DFT results

When the reaction Rh(hfac)* + H* → Rh* + Hhfac* on Rh(100) (Hhfac: hexafluoroacetylacetone (enol), hfac: hexafluoroacetylacetonate) is calculated with harmonic transition-state theory on optB88-vdW//rev-vdW-DF2 (remark: the same calculation in rev-vdW-DF2 missed its lab check on barriers; a bond is so stretched that an adsorbate may be little more than its pieces), the log10 of the forward rate constant in site⁻¹ s⁻¹ at 200 °C and unit coverages is 1.2, the log10 of the forward rate constant in site⁻¹ s⁻¹ at 300 °C and unit coverages is 3.4 and the log10 of the forward rate constant in site⁻¹ s⁻¹ at 400 °C and unit coverages is 4.9.